First-principles data

| crystal | case | functional | remark | (2-/3-) thermodynamic transition level above the valence band edge [eV] | (2-/3-) thermodynamic transition level below the conduction band edge [eV] |
|---|---|---|---|---|---|
| m-HfO$_2$ | Au$_{\mathrm{Hf}}$ defect, spin magnetic moments of 1 and 0 μB in charge states -2 and -3, respectively | HSE06 hybrid DFT | it has rearranged away from the named sites | 3.58 | 2.14 |